DFT-PBEsol predicts that ZnAl2Se2Te2 [C2] has an a-axis lattice constant of 8.060 Å, a cell parameter along the b axis of 11.21 Å, a unit-cell edge length c of 5.785 Å and an angle between the a and c axes of the conventional cell of 133.9 degrees.
DFT-PBEsol predicts that O substituting for F (next to 1 Ba, 2 F and 2 Sr) in BaSrF2I2 [P21/m] (1 in 8) has a total spin moment ms of the cell of 0.999 μ_B and a highest spin magnetic moment among all atomic sites of 0.513 μ_B.
PBE+D3(BJ) predicts that Se2S7 [P1] has a V/N of 23.4 Å³ per atom.
DFT-PBE gives Ni6GeSi5 [Pm] an a-axis lattice constant of 5.650 Å, a cell parameter along the b axis of 3.288 Å, a unit-cell edge length c of 7.774 Å, a density of 6.519 g/cm³, a mean NN distance of 2.352 Å and an angle between the a and c axes of the conventional cell of 94.55 degrees.
DFT-PBEsol predicts that a neutral Al-on-P antisite (4-fold site) in AlB4N3P2 [Cm] (30-atom cell) has a maximum host-atom displacement of 0.193 Å.
HSE06@PBE predicts that a 2D form of WSSe has a calculated band-gap energy of 2.32 eV.
DFT-PBE predicts that the neutral H_i defect in CdSnMoO6 [P312] (27-atom cell) has a total spin moment ms of the cell of 1 μ_B and a highest spin magnetic moment among all atomic sites of 0.312 μ_B.
DFT-PBEsol gives TiCuAl2 [Pmn21] a V/N of 14.5 Å³ per atom.
DFT-PBEsol predicts that N substituting for S (site 3 of 3) in Cd4S3Se [P3m1] (1 in 12) has a substitutional energy of 3.61 eV.
DFT (LDA) predicts that a 2D form of Bi2Te3 [R-3m] (2 layers) has a cleavage energy of 0.39 J/m2.
DFT-r2SCAN gives a (11-20)-oriented surface of Na3As-type Li3P (10.6 Å film) a valence band maximum below the vacuum level of 4.31 eV.
DFT-PBE gives the neutral H_i defect in GaP (32-atom cell) a total spin moment ms of the cell of 0.925 μ_B and a highest spin magnetic moment among all atomic sites of 0.140 μ_B.
r2SCAN+rVV10 gives the Te_Se defect (site 1 of 3) in ordered Hf0.5Zr0.5S0.5Se1.5 [P3m1] (1 in 12) a calculated maximum bandgap in the neighbourhood of the Fermi energy of 0.226 eV and a calculated gap between the highest occupied and lowest unoccupied levels of 0.226 eV.
PBE0 gives TiSiO4 [I4_1md] (remark: doubtful: it includes the strain energy of another functional's geometry) a mixing energy relative to TiO2 and SiO2 in the P42/mnm structure of 85.63 meV per atom.
DFT-HSE06 gives ZnWO4 [P2/c] a calculated maximum bandgap in the neighbourhood of the Fermi energy of 4.125 eV and a calculated gap between the highest occupied and lowest unoccupied levels of 4.125 eV.
DFT-PBEsol predicts that Al2NP [R-3m] has a density of states within about 0.2 eV of the Fermi energy of 0.206 states/eV per atom, a mean Fermi speed of 8.206 10⁵ m/s, an isotropic shear modulus μ (Hill approximation) of 49.39 GPa, a Hill-averaged Young's modulus of 133.6 GPa, an elastic tensor component C11 of 189.9 GPa and an elastic tensor component C12 of 127.4 GPa.